An H atom (neighbours In at 2.25 Å (which has 4 O); nearest O at 2.32 and 2.63 Å) with the most spin in its sphere at interstitial H (charge 0; as H on metal; nearest metals In at 2.2 Å, Ga at 2.7 Å, Ga at 2.9 Å, Zn at 3.0 Å and Zn at 3.0 Å) in a-InGaZnO (In:Ga:Zn = 1:3:2) was studied in LAK on r2SCAN geometries (remark: a learned potential made the glass; this form is never the stable one in HSE06), where its isotropic ¹H hyperfine coupling equals 1230 MHz, its principal ¹H hyperfine value (smallest in size) equals 1229 MHz, its principal ¹H hyperfine value (middle in size) equals 1229 MHz and its principal ¹H hyperfine value (largest in size) equals 1233 MHz.